Computed values

* Ag2CuAl4 (P4/mmm, tetragonal): HSE06 hybrid DFT calculated band gap 0.00 eV